Task: estimate the HSE06 at r2SCAN's lattice result for S on C's site next to Si on C's site in 4H-SiC (space group P63mc) (4H polytype, charge 0, C1 symmetry).
Answer: average distance between the defect Si atom and 4 neighboring Si atoms 2.148 angstrom